First-principles data

We ran DFT-HSE06 on LiMg14InSeS15 [Amm2] and found that its magnetic moment is 0.0 μB per atom.

When La4Sn3 [#220] is calculated with DFT-r2SCAN, the shear modulus is 28 GPa and the Young's modulus is 71 GPa.

We ran r2SCAN+U+rVV10 on CuMgTeSe3O10 [#1] and found that its magnetic moment is 0.0 μB per atom.

When V12N13 [#187] is calculated with DFT-r2SCAN, the mean surface energy of the equilibrium shape is 1.11 J/m², the share of the equilibrium shape on its main form of face is 73 % and the elongation of the equilibrium shape is 1.

When Pb26CrSe27 [I4/mmm] is calculated with HSEsol (remark: the magnetic order is undecided), the magnetic moment is 0.1 μB per atom.

When CuGaPb2 [#140] is calculated with DFT-r2SCAN, the density is 9.86 g/cm³, the cohesive energy is 2.99 eV/atom and the states at Fermi level is 0.425 per eV per atom.

When HgZrO3 [#62] is calculated with DD-RSH-CAM with spin-orbit coupling, the computed band gap is 3.0 eV.

We ran DFT-r2SCAN on a neutral Cu vacancy (Vac_Cu) in Cu3VSe4 [#31] and found that its change of the net moment by a vacancy is 0.00 μB.

When CeZr6Sn16TcO48 [#162] is calculated with DFT-r2SCAN (remark: the magnetic order is undecided), the largest atomic moment is 1.83 μB, the magnetisation is 0.04 T and the lead of parallel spins over the best other order is 0.0 meV per magnetic atom.

We ran DFT-r2SCAN on Gd2O2(CO3) [#62] and found that its volume is 13 Å³ per atom.

We ran r2SCANh on ReIn7Ga24P32 [#215] and found that its computed band gap is 1.4 eV.

When Li16Zn8Al16Se37S2(100) [#1] is calculated with r2SCAN+rVV10, the surface energy is 0.7 J/m².

When Rb5Gd2Sc3O10 [#13] is calculated with r2SCAN+rVV10, the formation energy is -3.0 eV per atom.

When MgAl2Ge4As2Te2 [#164] is calculated with r2SCAN+rVV10, the bulk modulus is 63 GPa.

When CuV2O6 [#55] is calculated with r2SCAN+U+rVV10, the density is 3.87 g/cm³ and the energy above competing phases is 93 meV/atom.

When a neutral Sb vacancy (V_Sb) in Y5Ag2Sb2 [#64] is calculated with r2SCAN+rVV10, the change of the net moment by a vacancy is -1.11 μB.

When Bi3Ga5O12 [#230] is calculated with DFT-r2SCAN, the density is 7.88 g/cm³, the energy above competing phases is 25 meV/atom and the cohesive energy is 4.54 eV/atom.

When a neutral Co vacancy in Co3Ni4ZnGa4 [P-3m1] (Co-rich) is calculated with DFT-r2SCAN, the formation energy is -0.1 eV.

When LuSiBO5 [P21/c] is calculated with DFT-r2SCAN, the density is 5.97 g/cm³, the energy above competing phases is 11 meV/atom and the cohesive energy is 6.88 eV/atom.

We ran r2SCAN+rVV10 on CdTe [#205] and found that its binding energy of a hydrogen-like donor is 4.0 meV, its orbital radius of a hydrogen-like donor is 123.8 Å and its static permittivity that screens a point charge is 14.5.

When Mg2RuO4(110) [#91] is calculated with DFT-r2SCAN, the surface energy is 1.4 J/m².

When Sc2FeGe2 [C2/m] is calculated with DFT-r2SCAN, the shear modulus is 65 GPa and the Young's modulus is 161 GPa.

We ran BEEF-vdW, on RPBE's structures on Ti8P9(0001) [#164] (slab: large) and found that its adsorption energy of O by BEEF-vdW is 0.58 eV, its adsorption energy of CH3 by BEEF-vdW is 0.10 eV and its adsorption energy of O less that of CH3 by BEEF-vdW is 0.48 eV.

When PrAu2Al2 [#129] is calculated with DFT-r2SCAN (remark: 4f moments left out), the magnetic moment is 0.0 μB per atom.

We ran DFT-PBEsol on Zr3Pd2InN [#227] and found that its formation energy is -1.1 eV per atom.

We ran DFT-r2SCAN on CuAu-I-type MnIr and found that its formation energy is -0.5 eV per atom.

We ran DFT-r2SCAN on Ni10Zn8PbTe2 [#139] and found that its formation energy is -0.2 eV per atom.

We ran DFT-r2SCAN on Al2Si2O7 [C2/m] and found that its density is 3.43 g/cm³, its energy above competing phases is 81 meV/atom and its cohesive energy is 6.38 eV/atom. Measurements on Al2Si2O7 (metakaolinite) find a density of 2.6 g/cm³ (298 K).

When WSb2O6 [#14] is calculated with DFT-r2SCAN, the shear modulus is 36 GPa and the Young's modulus is 88 GPa.

We ran r2SCAN+rVV10 on monoclinic Cu2SiS3 [Cc] and found that its density is 4.04 g/cm³, its energy above competing phases is 3 meV/atom and its cohesive energy is 4.27 eV/atom. Experimentally, Cu2SiS3 (Cc) has a density of 3.63 g/cm³ (low-temperature).

When TaSiSb [#129] is calculated with vdW-DF-cx, the magnetic moment is 0.0 μB per atom.

When Mg12AsTe10Br [#111] is calculated with derived from HSE06, and from the study of doping limits (r2SCAN+rVV10, against HSE06's band edges), the span between the two doping limits is 0.53 eV.